Simulation summary

formula, system, method, remark, result
low-density a-InGaZnO4 model with ρ = 5.24 g·cm⁻³, "In atom (bonded to 6 O; 3.98 Å from the defect) at an O vacancy (charge +2; the missing O was bonded to 1 Ga and 2 Zn; nearest metals Zn at 1.9 Å, Zn at 2.0 Å, Ga at 2.2 Å, Zn at 3.3 Å and Ga at 3.5 Å)", r2SCAN meta-GGA, "such values missed their lab check, which had only other elements; a learned potential made the glass", ¹¹⁵In NMR quadrupolar coupling parameter C_Q 194 MHz; EFG asymmetry parameter η 0.58
a-In–Ga–Zn–O with cation ratio In:Ga:Zn = 1:1:4, "In atom (bonded to 6 O; 3.80 Å from the defect) at an O vacancy holding one H (charge -1; as H on metal; the missing O was bonded to 1 In and 2 Zn; nearest metals Zn at 1.9 Å, Zn at 1.9 Å, In at 2.5 Å, Zn at 3.0 Å and Ga at 3.1 Å)", LAK on r2SCAN geometries, "such values missed their lab check, which had only other elements; a learned potential made the glass; metals trap two of the electrons, and in HSE06 such forms are almost never as stable as charge +1; includes a lasting rearrangement of the glass; the sign means little, as η is near 1", ¹¹⁵In NMR quadrupolar coupling parameter C_Q 131 MHz
amorphous In-Ga-Zn oxide (In:Ga:Zn = 3:1:2), "In atom (bonded to 5 O; 2.85 Å from the defect) at interstitial H (charge +1; as a hydroxyl; nearest metals Zn at 2.3 Å, Ga at 2.4 Å, Zn at 2.7 Å, In at 2.8 Å and Ga at 2.9 Å)", LAK on r2SCAN geometries, "such values missed their lab check, which had only other elements; a learned potential made the glass", ¹¹⁵In NMR quadrupolar coupling parameter C_Q -164 MHz